Computed values

Sn3Ca in #221; anisotropic Eliashberg theory in PBEsol; superconducting temperature by anisotropic Eliashberg theory: 0.2 K
Ca3Ti2O7 in Cmcm, (100) surface; DFT-r2SCAN; surface energy: 1.01 J/m2
ScKS2 in #194; r2SCAN+rVV10; computed band gap: 2.12 eV
ZnBeGe2Sb4 in #121; HSEsol; density: 5.63 g/cm³; energy above competing phases: 27 meV/atom
Hg2AcO in #129; DFT-r2SCAN; magnetic moment: 0.00 μB/atom
In2V2O7 in Fd-3m; r2SCAN+U; bulk modulus: 216 GPa
Ga2RaO4 in #173; DFT-HSE06; computed band gap: 4.60 eV
MoLaN3 in #15; DFT-r2SCAN; magnetic moment: 0.00 μB/atom
Li2P2S6 in C2/m; r2SCAN+rVV10; formation energy: -0.68 eV/atom
BaMg2As2O8 in #148, temperature: 300; DFT-HSE06; lattice thermal conductivity in its best direction at 300 K by the Boltzmann equation in HSE06: 2.53 W/(m K); mean lattice thermal conductivity with one isotope of each element at 300 K by the Boltzmann equation in HSE06: 2.08 W/(m K); share of the heat-carrying phonons' scattering that is by four-phonon collisions at 300 K by the Boltzmann equation in HSE06: 15.4 %; free path beyond which half of the heat is carried at 300 K by the Boltzmann equation in HSE06: 3.2 nm; lattice thermal conductivity along a at 300 K by the Boltzmann equation in HSE06: 2.53 W/(m K); lattice thermal conductivity along b at 300 K by the Boltzmann equation in HSE06: 2.53 W/(m K)
discandium carbide in #166; DFT-r2SCAN; density: 3.18 g/cm³; cohesive energy: 5.80 eV/atom; states at Fermi level: 0.544 per eV per atom
Y4P2Cl3 in #164; isotropic Eliashberg theory in PBEsol; superconducting temperature by isotropic Eliashberg theory: 0.7 K
Th3P4-type Nd3Te4; a learned potential, Reuss's bound at 300 K, on a structure that the potential relaxed and DFT didn't; Reuss bulk modulus at 300 K by a learned potential: 56.5 GPa
BiSc2Se(20-21) surface in #194; DFT-r2SCAN; surface energy: 0.83 J/m2
Ga2SbSe4 in P4/nnc; HSE06 with spin-orbit coupling where it matters, averaged at 300 K, over all directions; mean hole mass in HSE06: 1.75 mₑ
Al3Se4 in P-43m; r2SCAN+rVV10; contrast of the reflectance between polarisations at 633 nm: 0 points; mean ε2 of the transitions between bands from 800 to 2500 nm: 5.3; mean absorption of a small sphere in water from 700 to 1350 nm: 38.6 μm² per μm³; mean absorption of a small sphere in water from 400 to 700 nm: 3.9 μm² per μm³
La2GeS in #141; DFT-r2SCAN; bulk modulus: 67 GPa
Ti6Sr2O13 in #12; DFT-r2SCAN; bulk modulus: 140 GPa
NiBa3O4 in #148; r2SCAN+U; formation energy: -2.40 eV/atom
Tl2SiSe3 in #2; AMSET without the carriers' screening of phonons (r2SCAN's bands fitted to HSE06's, with spin-orbit coupling); share of polar phonons in the pure crystal's scattering of electrons at 600 K: 92 %; ratio of the best axis's peak power factor with electrons at 600 K by AMSET to the worst axis's at that doping: 1.9; peak power factor with electrons at 600 K by AMSET along the best axis: 8.9 μW/(cm K²); conductivity with 10¹⁹ electrons per cm³ at 600 K by AMSET: 9 S/cm; mobility with 10¹⁹ electrons per cm³ at 600 K by AMSET: 5 cm²/(V s)
K3NdP2O8 in #11; r2SCAN+rVV10; formation energy: -2.86 eV/atom
In6V10C in #162; DFT-r2SCAN; density: 7.00 g/cm³; energy above competing phases: 200 meV/atom; cohesive energy: 4.00 eV/atom; states at Fermi level: 0.64 per eV per atom
D03 Fe3Co in Fm-3m; DFT-r2SCAN; bulk modulus: 202 GPa
TiNb3O6 in R-3; DFT-HSE06 (remark: without LO-TO splitting); highest zone-center phonon: 767 cm-1